| Compound | Space group | System | Functional | Remark | Electron band mass [m₀] | experiment |
|---|---|---|---|---|---|---|
| Pb3MoO6 | C2/m | -3% biaxial strain in the (001) plane | WC | - | 0.64 | - |
| Sr3HfZrO7 | #107 | on the lattice of Sr3HfTiO7 | revTPSS | - | 0.49 | - |
| CaVAsO6 | #149 | - | GGA-PBEsol | - | 0.94 | - |
| Mg5SSeTe3 | #160 | - | r²SCAN | - | 0.24 | - |
| YLuTa2N4O2 | #42 | - | vdW-DF-cx | - | 0.44 | - |
| YbAsO4 | I41/amd | +1.5% uniaxial strain along [001] | MS0 | - | 0.42 | - |
| Ga2Hf2O7 | #12 | - | r²SCAN | - | 0.43 | - |
| C18H12P4 | P-1 | at 2 GPa | HLE17 | - | 0.85 | - |
| LiCd2GaS4 | #82 | - | HSE | - | 0.23 | - |
| CrPtF6 | P-1 | on the lattice of CuPtF6 | HSE | doubtful | 1.38 | - |
| Cs2Rb2Mg4Sb3As | #107 | on the lattice of Cs2K2Mg4Sb3As | HSE | - | 0.22 | - |
| CO2 | C2221 | - | LDA | - | 1.40 | - |
| Mg2Zn4SeTe5 | #156 | - | HSE | - | 0.19 | - |
| orthorhombic Sb2S3 | - | - | rev-vdW-DF2 | - | 0.44 | - |
| NaZn2AlSe4 | #40 | - | N12 | - | 0.14 | - |
| Tl2ZnF4 | #139 | - | HSE | - | 0.46 | - |
| CdGa2GeAs4 | #121 | - | r2SCAN-L | doubtful: the gap is so narrow that the bands may be inverted | 0.02 | - |
| Cd4PbS3Te2 | #8 | - | GGA-PBEsol | - | 0.38 | - |
| BaSrHfS4 | #65 | +1% biaxial strain in the (001) plane, other dimensions held | BLYP | doubtful | 0.26 | - |
| MgCd2ZnS4 | #111 | - | HSEsol | - | 0.20 | - |
| LuGaB2O6 | #148 | -1.5% biaxial strain in the (0001) plane | GGA-PBEsol | - | 0.59 | - |
| Al8P7As | #42 | - | BLYP | - | 0.34 | - |
| TiSeO | #144 | on the lattice of GeSeO | GGA-PBEsol | - | 4.49 | - |
| SiO2 | #182 | -2.4% uniaxial strain along [11-20], other dimensions held | LDA | - | 0.57 | SiO2 (amorphous): electron mass = 0.5 m_e (film, tunnelling effective mass, thermally grown thin oxide, Fowler-Nordheim tunnelling) |
| BaAgSeF | #129 | - | HSE | - | 0.32 | - |
| CdAl2O4 | #74 | +4.5% biaxial strain in the (001) plane, other dimensions held | HSE | - | 0.29 | - |
| CS2 | P42/mnm | at 2 GPa | LDA | - | 0.66 | - |
| CB4Cl6O | #160 | +1.5% shear strain between [0001] and [11-20] | rMS-RPBEl | doubtful: the result may have an error that comes from the set-up or the analysis | 3.47 | - |
| SnGeSTe | #6 | +3% uniaxial strain along [010], other dimensions held | HSE | - | 0.25 | - |
| K2AcBiTe4 | P2/m | - | GGA-PBEsol | doubtful | 0.23 | - |
| CsBiSSe | #160 | +1.6% biaxial strain in the (0001) plane | TASK | - | 0.28 | - |
| C10H10O2S2 | #15 | -1.5% biaxial strain in the (010) plane | rVV10 | - | 2.66 | - |